When tetragonal Ag6 O8 S1 Si1 in I41/amd is calculated with r²SCAN+rVV10, the density ρ is 6.52 g/cm³, the energy relative to competing phases is -14 meV/atom and the E_coh per atom is 4.21 eV per atom.

We ran r2SCAN on B1 InP and found that its density ρ is 5.84 g/cm³, its energy relative to competing phases is 277 meV/atom, its E_coh per atom is 2.99 eV per atom and its electronic DOS g(EF) is 0.56 per eV per atom. Measurements on InP (F-43m) find a cohesive energy of 3.48 eV per atom. Measurements on InP (zincblende, F-43m) find a density of 4810 kg/m³, or 4.81 g/cm³ (298 K).

When tetragonal As1 Li1 Mg1 in I-4m2 is calculated with r2SCAN, the density ρ is 3.02 g/cm³ and the E_coh per atom is 2.92 eV per atom.

When chalcopyrite CdSiAs2 is calculated with r2SCAN, the density ρ is 5.03 g/cm³, the energy relative to competing phases is -48 meV/atom and the E_coh per atom is 3.07 eV per atom. In the lab, CdSiAs2 (I-42d) shows a density of 5.117 g/cm³ (chalcopyrite, X-ray).

We ran r²SCAN+rVV10 on In2S3 in P63mc and found that its density ρ is 4.81 g/cm³ and its E_coh per atom is 3.64 eV per atom. When In2S3 (I41/amd) is measured, the cohesive energy is 3.45 eV per atom (heats of formation). When In2S3 (β, I41/amd) is measured, the density is 4.63 g/cm³ (300 K).

We ran r²SCAN+U on SrLaTaVO6 in Pc and found that its density ρ is 7.15 g/cm³ and its energy relative to competing phases is -13 meV/atom.

When rhombohedral Fe1 Mg1 O12 P3 Si1 in R3c is calculated with r²SCAN+U, the density ρ is 3.24 g/cm³ and the energy relative to competing phases is 69 meV/atom.

When Pb2Rh2O7 in Fd-3m is calculated with SCAN, the density ρ is 9.26 g/cm³.

When hexagonal Al1 B6 Ti2 in P6/mmm is calculated with r²SCAN+rVV10, the density ρ is 4.12 g/cm³, the E_coh per atom is 6.45 eV per atom and the electronic DOS g(EF) is 0.192 per eV per atom.

When Sn4Bi in R-3m is calculated with r2SCAN, the density ρ is 7.63 g/cm³, the energy relative to competing phases is 125 meV/atom, the E_coh per atom is 2.94 eV per atom and the electronic DOS g(EF) is 0.48 per eV per atom.

We ran r2SCAN on Al2O3 in C2/m and found that its density ρ is 2.58 g/cm³, its energy relative to competing phases is 74 meV/atom and its E_coh per atom is 6.38 eV per atom. In the lab, Al2O3 (phase not stated) shows a cohesive energy of 734.05 kcal/mol, or 6.3663 eV per atom (enthalpy of atomisation at 298.15 K). In the lab, Al2O3 (sapphire, R-3c) shows a density of 3.98 g/cm³ (293 K).

When monoclinic Mg1 N3 Zr2 in C2/c is calculated with r2SCAN, the density ρ is 5.95 g/cm³, the energy relative to competing phases is 21 meV/atom, the E_coh per atom is 6.30 eV per atom and the electronic DOS g(EF) is 0.22 per eV per atom.

We ran r²SCAN+U on Ni3B7O13I in R3c and found that its density ρ is 4.41 g/cm³ and its energy relative to competing phases is -38 meV/atom.

When Y3O4F in Cc is calculated with r2SCAN, the density ρ is 5.00 g/cm³ and the E_coh per atom is 6.92 eV per atom.

We ran r2SCAN on tetragonal S1 Si1 Y1 in P4/nmm and found that its density ρ is 4.08 g/cm³, its energy relative to competing phases is 120 meV/atom, its E_coh per atom is 5.35 eV per atom and its electronic DOS g(EF) is 0.33 per eV per atom.

We ran r²SCAN+U on orthorhombic F1 O2 V1 in Pbam and found that its density ρ is 3.11 g/cm³ and its energy relative to competing phases is 54 meV/atom.